Computed values

PBEsol on HSE06 geometries predicts that the point defect Sn_Zr in monoclinic zirconium oxide (space group P2₁/c) (charge -1, spin 1/2, about C1 symmetry, nucleus: O with 3 Zr at 2.13 to 2.21 Å and 1 Sn at 2.32 Å, 2.32 Å from the atom with the most spin) (remark: this charge is never the stable one) has an isotropic hyperfine parameter a for ¹⁷O of -81.2 MHz, an electron–nuclear dipolar coupling constant T for ¹⁷O (A∥ = A_iso + 2T) of -10.1 MHz, a CQ(¹⁷O) of -1.26 MHz and a Voronoi spin population of the atom of 0.084 electrons.
PBEsol gives the band of the C-C stretch of CH3 bonded to C (mixed with the N-C stretch of CH2 bonded to C and N; the 3rd highest in wavenumber of 3 such; one mode per cell) at the reacting site after the step Hf(NEtMe)4 → Hf(NEtMe)3* + NEtMe* on unpassivated Ge(100) reconstructed into asymmetric dimers with p(2×2) periodicity (1.3 nm² surface cell) (remark: not checked against measurements; another conformer than in r2SCAN+rVV10; the product may have lower forms; rough, from few k-points) an infrared band strength per cell, summed over the two in-plane axes of 24 km/mol.
r²SCAN+rVV10 predicts that the reaction Al(CH3)3(g) → Al(CH3)2* + CH3* (dissociative adsorption; Al(CH3)2 goes to the As atom and CH3 to the Ga atom) at two bonded surface atoms (bare Ga and bare As) on clean (111)A surface of GaAs with 2×2 reconstruction (1.66 nm² supercell) has a product-state bond length of the newly formed Al–As bond of 2.52 Å and a product-state bond length of the newly formed C–Ga bond of 1.98 Å.
LAK on r²SCAN geometries gives an In atom (bonded to 6 O; 3.41 Å from the defect) at an O vacancy holding one H (charge -1; as H on metal; the missing O was bonded to 2 In and 1 Ga; nearest metals Ga at 1.5 Å, In at 2.0 Å, In at 2.6 Å, In at 3.2 Å and Ga at 3.2 Å) in amorphous In-Ga-O with In:Ga = 2:1 (remark: such values missed their lab check, which had only other elements; a learned potential made the glass; it may ionize in a larger cell; metals trap two of the electrons, and in HSE06 such forms are almost never as stable as charge +1; the sign means little, as η is near 1) a C_Q(¹¹⁵In) of -184 MHz.
LAK on r²SCAN geometries predicts that a Zn atom (neighbours O at 1.99, 2.02 and 2.04 Å; H at 1.58 Å; nearest metal Zn at 2.80 Å; 1.58 Å from the defect) at interstitial H (charge -1; as H on metal; nearest metals Zn at 1.6 Å, Zn at 1.8 Å, Ga at 3.2 Å, Ga at 3.4 Å and Zn at 3.5 Å) in amorphous Ga-Zn-O with Ga:Zn = 1:2 (remark: such values missed their lab check; a learned potential made the glass; usually not the lowest form at this charge; includes a lasting rearrangement of the glass) has a QCC C_Q for Zn-67 of 29.6 MHz and an electric-field-gradient (EFG) asymmetry η of 0.65.
rev-vdW-DF2 gives an ordered monolayer of the carboxylic acid C13H10O2 (R-COOH → RCOO* + H*, R = biphenyl-4-yl, H* on a surface anion) on rutile SnO₂, clean (110) surface (packing density 3.11 molecules/nm², 2 per supercell) (remark: not checked against measurements; sensitive to the slab's thickness) an energy change per molecule on reaction of the gas with the uncoated surface (negative if energy is released) of -2.79 eV and an areal reaction energy ΔE/A (uncoated surface and gas as reference, ΔE < 0 favorable) of -8.7 eV/nm².
rev-vdW-DF2 predicts that the band of the symmetric Si-C stretch of C bonded to four Si (mixed with the motion of the slab's own bonds; skeletal bend at C bonded to four Si; one mode per cell) at the reacting site after the step SiH2Cl2(g) → SiHCl2* + H* (at the two atoms of one dimer (bare Si and bare C)) on bare Si(001) slab with the (2×1) reconstruction (2.4 nm² surface cell) (remark: not checked against measurements; the product may have lower forms) has an IR intensity per cell with the field normal to the surface of 0.3 km/mol.
DD-r²SCAN predicts that the point defect P_Al in AlN (aluminum nitride) (spin-polarized, total moment 1 μB at charge state -1 and 0 μB at charge state -2) (remark: one charge is never the lowest (negative U); such values missed their lab check) has a lattice relaxation energy in charge state -1, starting from the relaxed structure of charge state -2 of 0.94 eV, a SHR in charge state -1, from the geometry of charge state -2 of 16, an effective phonon energy at charge -1, -1/-2 configuration coordinate of 54 meV, a lattice relaxation energy in charge state -2, starting from the relaxed structure of charge state -1 of 1.02 eV, a SHR in charge state -2, from the geometry of charge state -1 of 17 and an effective phonon energy at charge -2, -1/-2 configuration coordinate of 54 meV.
RPBE//rev-vdW-DF2 gives SiH₄* on Si-terminated RhSi(011) (MnP prototype, b < a < c) at a preadsorbed Si coverage of 15.2 nm⁻² (supercell area of 1.58 nm²) (remark: the same calculation in rev-vdW-DF2 missed its lab check on clean surfaces) an adsorption energy ΔE_ads (exothermic negative) of 0.16 eV.
r²SCAN with HSE06 band edges + a polaron self-interaction correction gives the point defect Na_Zn in cubic Zn₄SeS₃ (space group P4̄3m) (chemically ordered alloy) (remark: may be too deep; the host's gap may be too narrow; this method missed its lab check) an ε(0/-) − Ev of 0.52 eV and an Ec − ε(0/-) of 2.51 eV.
r²SCAN on HSE06 geometries predicts that Pt on Si's site in zinc-blende SiGe (space group F-43m) (an ordered alloy, charge +1, spin 1/2, about C3v symmetry, nucleus: Ge with 3 Si at 2.39 to 2.40 Å and 1 Pt at 2.42 Å, 2.42 Å from the atom with the most spin) (remark: sensitive to the k-mesh; the isotropic part lacks core polarization) has a ⁷³Ge Fermi contact hyperfine interaction of -36.4 MHz and a ⁷³Ge axial hyperfine parameter b (defined by A∥ = a + 2b) of -10.7 MHz.
LAK on r²SCAN geometries gives an H atom (neighbours Ga at 1.58 Å (which has 3 O), Zn at 1.76 Å (3 O); nearest O at 2.44 and 2.60 Å) at an O vacancy holding one H (charge 0; as H on metal; the missing O was bonded to 2 Ga and 1 Zn; nearest metals Ga at 1.8 Å, Ga at 1.8 Å, Zn at 1.9 Å, Zn at 3.3 Å and Zn at 3.4 Å) in amorphous Ga-Zn-O with Ga:Zn = 1:5 (remark: a learned potential made the glass; it may ionize in a larger cell; this form is never the stable one in HSE06) a Ns↑ − Ns↓ in the atom's PAW sphere of 0.027 electrons.
r2SCAN predicts that wurtzite AlN with P on 4.17% of the anion sites (stress-free, Al48P2N46 cell, uniform polarization reversal through the layered hexagonal structure) (remark: the same calculation in r2SCAN+rVV10 missed its lab check; real films switch at far lower fields) has a theoretical intrinsic coercivity from the steepest slope of the polarization-reversal path, forward of 37.4 MV/cm and an intrinsic coercive field from max. dE/dP along the path, backward switching of 37.4 MV/cm.
PBE0-D3(BJ)/SMD//B3LYP-D4 with no outer waters gives the aqueous conversion of [WO2(C2H3O2)(OH)(H2O)2] (distorted octahedral, singlet, ligand bound by 1 carboxyl O) to [WO2(C2H4O2)(OH)2(H2O)] (octahedral, singlet, ligand bound by 1 carboxyl O, protonated at carboxyl O) (balanced by liquid water; ligand, in any protonation state: acetate) (remark: not checked against measurements) a standard Gibbs free energy change at 25 °C of -5.4 kJ mol⁻¹.
HSE06 predicts that B_Si–Naᵢ in quartz (silicon dioxide) (space group P3₂21) (charge +1, spin 1/2, about C1 symmetry, nucleus: O with 1 B at 1.36 Å and 1 Si at 1.61 Å, 2.8 Å from the atom with the most spin) (remark: not fully relaxed) has an isotropic hyperfine parameter a for ¹⁷O of -2.69 MHz, an electron–nuclear dipolar coupling constant T for ¹⁷O (A∥ = A_iso + 2T) of -3.39 MHz, a CQ(¹⁷O) of -6.28 MHz, an EFG asymmetry (Vxx − Vyy)/Vzz of 0.58, a Voronoi spin population of the atom of 0.017 electrons and an atomic p spin population ρp (PAW sphere) of 0.015 electrons.
r2SCAN predicts that heavily Ge-doped InAlP₂ (P-4m2) with 6.25% substitution on the Al sublattice (6.8×10²⁰ cm⁻³) (periodically doped ordered alloy, neutral impurities, r2SCAN cell parameters from before doping, excluding SOC) (remark: not checked against measurements) has a calculated mean energy of the majority-spin in-gap impurity band above the valence band maximum of 1.54 eV, a calculated bottom of the majority-spin impurity band in the band gap, measured from the valence band maximum of 1.35 eV, a calculated highest energy of the dopant-induced gap band in the majority spin channel with respect to the VBM of 1.64 eV, a fractional occupancy f of the majority-spin impurity band within the gap of 98 %, a Ge character of the majority-spin in-gap impurity band of 28 % and a combined contribution of the sites adjacent to the Ge dopant to the spin-majority defect band in the gap of 43 %.